Computed values

formula	case	method	total spin-up minus spin-down population of the Ga atoms [electrons]	total spin-up minus spin-down population of the Mg atoms [electrons]	total spin-up minus spin-down population of the Mn atoms [electrons]	total spin-up minus spin-down population of the N atoms [electrons]
gallium mononitride	magnesium–manganese complex (MgGa–MnGa), charge q = -1, electron spin 2, symmetry ≈ Cs	PBEsol on HSE06 geometries	0.15	0.00	3.54	0.30